compound & space group & system & theory & atomic volume [Å³/atom] \\
\hline
TaScSn2O6 & P4/mmm, tetragonal & - & GGA-PBE & 13.6 \\
Hf2CS2 & I4/mmm & - & rVV10 & 20.7 \\
D023 hafnium trialuminide & - & +2% (110) biaxial strain & r²SCAN & 17.4 \\
BiTaK2O6 & P4/mmm, tetragonal & P = 4 GPa & GGA-PBEsol & 13.3 \\